{"compound": "ordered Hf0.5Ti0.5S3", "system": "atomically thin sheet, under an in-plane biaxial strain of +2%", "method": "r²SCAN", "remark": "doubtful", "EA [eV]": 5.2}
{"compound": "InSe (indium monoselenide)", "system": "atomically thin sheet, uniaxial strain of +2% parallel to the shortest primitive vector", "method": "GGA-PBE", "EA [eV]": 4.0}
{"compound": "HfSn2S3Se3", "system": "sheet", "method": "GGA-PBE", "remark": "doubtful", "EA [eV]": 5.8}
{"compound": "Bi2S3 (bismuth sulfide)", "system": "atomically thin sheet, under an in-plane biaxial strain of +1.2%", "method": "HSE06@PBE", "EA [eV]": 5.2}
{"compound": "VReSe4", "system": "atomically thin sheet, at the lattice parameters of VReS4", "method": "LDA", "EA [eV]": 4.2}
{"compound": "InSbSeTe2", "system": "atomically thin sheet", "method": "r²SCAN", "EA [eV]": 4.9}
{"compound": "ZrSn2S6", "system": "atomically thin sheet, under an in-plane biaxial strain of -0.5%", "method": "GGA-PBEsol", "EA [eV]": 5.8}
{"compound": "WSSe", "system": "atomically thin sheet, uniaxial strain of +2% parallel to the shortest primitive vector", "method": "HSE06@PBE", "EA [eV]": 3.5}
{"compound": "MnBiSbTe4", "system": "sheet, +3.6% biaxial strain in its plane", "method": "r2SCAN+rVV10", "EA [eV]": 4.5}
{"compound": "In3GaSe3S", "system": "atomically thin sheet, under an in-plane biaxial strain of +2.4%", "method": "r²SCAN", "EA [eV]": 4.3}
{"compound": "NiF2 (nickel fluoride)", "system": "atomically thin sheet", "method": "LDA", "EA [eV]": 6.1}
{"compound": "ZrSnS4", "system": "atomically thin sheet, uniaxial strain εyy = +2.4%, y in-plane and ⊥ shortest lattice vector", "method": "GGA-PBEsol", "EA [eV]": 6.3}